Within SOGGA11, Bi6La3Sb2As [C2/m] (remark: doubtful: the cell isn't fully relaxed) is found to have an enthalpy of formation of -0.67 eV per atom.

KAlSiO4 [I-4] was studied in WC, where its enthalpy of formation equals -2.77 eV per atom. Experimentally, K2Al2Si2O8 (phase not stated) has a formation enthalpy of -4217.1 kJ/mol (298 K).

CdCu2GeSe2S2 [P1] was studied in DFT (r2SCAN), where its enthalpy of formation equals -0.46 eV per atom.

Ge2Nb2O7 [C2/m] was studied in MACE-MPA-0 (machine-learned potential), where its enthalpy of formation equals -2.15 eV per atom.

NiFe2W [P4/mmm] was studied in AM05 (remark: doubtful: it includes the strain energy of another functional's geometry), where its enthalpy of formation equals -0.02 eV per atom.

GaInSc4N6 [P2/m] was studied in rSCAN (remark: doubtful: it includes the strain energy of another functional's geometry), where its enthalpy of formation equals -1.46 eV per atom.

Within SevenNet-0 (machine-learned potential), Sn2SiGeO8 [I-4m2] is found to have an enthalpy of formation of -1.84 eV per atom.

Within revTPSS, In2Al4N5P [P3m1] is found to have an enthalpy of formation of -0.64 eV per atom.